r²SCAN run on Pr2Fe2O3S2 in #139 finished: ⟨q_Bader⟩(Pr) = 2.14 e, ⟨q_Bader⟩(Fe) = 1.19 e, ⟨q_Bader⟩(O) = -1.37 e, ⟨q_Bader⟩(S) = -1.28 e
r²SCAN run on high-temperature Ba3Y(BO3)3 finished: B quadrupolar coupling magnitude = 2.60 MHz, highest B NQR frequency = 1.31 MHz
r²SCAN run on NiPd6Ag2 in #69 finished: ⟨V_Bader⟩(Ni) = 11.7 Å^3, ⟨V_Bader⟩(Pd) = 15.6 Å^3, ⟨V_Bader⟩(Ag) = 15.0 Å^3
r²SCAN run on Sc2Ni6B in Fm-3m finished: site-projected magnetic moment of Ni = 0.15 Bohr magnetons
r2SCAN+rVV10 run on C26H18N4 in #2 finished: C45 = 1.1 GPa, C46 = 0.3 GPa, C56 = -0.6 GPa
r2SCAN+rVV10 run on C10H8CdClN3S in #2 finished: Cd 4d electron count per atom (filled states) = 10, VBM-referenced center of mass of the occupied Cd 4d partial DOS = -6.65 eV, C 2p electron count per atom (filled states) = 2.7, VBM-referenced center of mass of the occupied C 2p partial DOS = -4.71 eV, N 2p electron count per atom (filled states) = 3.8, VBM-referenced center of mass of the occupied N 2p partial DOS = -4.20 eV
r²SCAN run on La2MgRh3Sb4 in #115 finished: interband imaginary permittivity ε″ at 3 eV = 11, interband imaginary permittivity ε″ at 5 eV = 7.9
r²SCAN run on Ti9NbAl2 in P4/mmm finished: ⟨V_Bader⟩(Ti) = 14.5 Å^3, ⟨V_Bader⟩(Nb) = 27.1 Å^3, ⟨V_Bader⟩(Al) = 22.5 Å^3